Computed values

| Crystal | Symmetry | System | Theory | Remark | Result |
|---|---|---|---|---|---|
| HfO2 | Pca21 | Si on Hf's site next to a vacancy of O, charge +1, spin 1/2, on the O site with 4 Hf at a mean 2.18 Å, about C1 symmetry, nucleus: Hf with 6 O at 2.03 to 2.23 Å, 3.48 Å from the atom with the most spin | r2SCAN on HSE06 geometries | the electron may be partly the host's own | integrated spin magnetization in the atom's Voronoi volume 0.203 electrons |
| O transfer to the surface (WO2Cl2* → WOCl2* + O*) on the Si-terminated (112) slab of tetragonal WSi2 with a preadsorbed Cl layer of 8.0 atoms nm⁻² | - | 1.24 nm² cell | harmonic transition-state theory on rev-vdW-DF2 | this method missed its lab check on clean surfaces' barriers; the surface itself rearranges; the layer rearranges into a higher form than its reference, and a lower one may exist; an adsorbed state may be short-lived; the layer has a lower arrangement that the search missed; may include a further rebuilding of the surface; may be too fast, as any rise to the separated fragments isn't counted | lg(k_fwd/s⁻¹) at 200 °C 3.9; lg(k_fwd/s⁻¹) at 300 °C 5.5; lg(k_fwd/s⁻¹) at 400 °C 6.7 |